DFT results

| Compound | Symmetry | Case | Method | Remark | Result |
|---|---|---|---|---|---|
| wurtzite cadmium(II) sulfide | - | iron at an interstitial site (Fe$_\text{i}$) | r2SCAN+rVV10 with HSE06 band edges | a lower state may be missing; a further charge may be stable | most positive stable charge state 2 e; minimum stable charge state 0.00 e |
| GeSi$_{3}$ | P$\bar{4}$m2 | gold at an interstitial site (Au$_\text{i}$), ordered phase of the alloy | HSE06 hybrid DFT | a lower state may be missing; this method missed its lab check | most positive stable charge state 1 e |
| diamond (carbon) | - | aluminum at an interstitial site (Al$_\text{i}$) | HSE06 hybrid DFT | a lower state may be missing; this method missed its lab check | most positive stable charge state 3 e; minimum stable charge state -2 e |
| 2H-molybdenum ditelluride | - | hafnium substituting for molybdenum (HfMo) | DD-RSH-CAM | - | most positive stable charge state 0.00 e; minimum stable charge state -2 e |
| zirconium oxide | Pca2$_{1}$ | scandium substituting for zirconium (ScZr) | DD-RSH-CAM | this method missed its lab check | most positive stable charge state 1 e; minimum stable charge state -1 e |
| bixbyite indium sesquioxide | Ia$\bar{3}$ | phosphorus at an interstitial site (P$_\text{i}$) | r2SCAN with HSE06 band edges | a lower state may be missing; a further charge may be stable | most positive stable charge state 5 e; minimum stable charge state 0.00 e |
| tetragonal perovskite barium titanium oxide | - | chlorine substituting for oxygen (ClO), Wyckoff 1b site, 2-fold coordinated by Ti, mean neighbour distance 2.05 Å | DD-RSH-CAM | the perfect host is probably unstable at 0 K; a further charge may be stable; this method missed its lab check | most positive stable charge state 1 e; minimum stable charge state 0.00 e |
| zinc-blende GaAs | F-43m | Li on Ga's site | HSE06 hybrid DFT | a further charge may be stable | most positive stable charge state 0.00 e; minimum stable charge state -2 e |
| ferroelectric lithium tantalate | R3c | hydrogen at an interstitial site (H$_\text{i}$) | HSE06 hybrid DFT | a lower state may be missing | most positive stable charge state 1 e; minimum stable charge state -1 e |
| aluminum arsenide | - | carbon substituting for arsenic (CAs) | HSE06 hybrid DFT | not checked against measurements | most positive stable charge state 0.00 e; minimum stable charge state -1 e |
| vacancy of Mo in free-standing monolayer MoS2 (2H) under 2% biaxial compression | - | - | HSE06 hybrid DFT | - | maximum stable charge state 1 e; lowest stable charge state -2 e |
| quartz (silicon dioxide) | P3$_{2}$21 | iron substituting for silicon (FeSi) | r2SCAN with HSE06 band edges | this method missed its lab check | most positive stable charge state 1 e; minimum stable charge state -2 e |